Compound & Space group & Case & Method & Remark & Structural relaxation energy of the q = +1 state from the atomic positions of the q = 0 state [eV] & HR factor, q = +1, starting at the q = 0 geometry & Effective vibrational energy ħΩ of the charge +1 state along the +1/0 configuration coordinate [meV] & Structural relaxation energy of the q = 0 state from the atomic positions of the q = +1 state [eV] & HR factor, q = 0, starting at the q = +1 geometry & Effective vibrational energy ħΩ of the charge 0 state along the +1/0 configuration coordinate [meV] \\
\hline
monoclinic HfO$_{2}$ & P2$_{1}$/c & substitutional rhodium on the hafnium site, spin-polarized, total moment 2 μB at charge state +1 and 1 μB at charge state 0 & hybrid DFT (HSE06) & the spin is unsure; such values missed their lab check & 0.73 & 19 & 29 & 0.84 & 22 & 30 \\